First-principles data

Within rev-vdW-DF2, solid Cr(C10H14O)(CO)3 (C10H14O has SMILES CCOCCc1ccccc1) (molecular crystal in the P21/c structure, primitive cell of 4 formula units) is found to have a mean Cr-C bond length of 2.093 Å, a shortest intermolecular O-H contact of 2.41 Å, a shortest intermolecular C-H contact of 2.72 Å, a shortest intermolecular H-H contact of 2.17 Å and a shortest intermolecular Cr-C contact of 4.34 Å.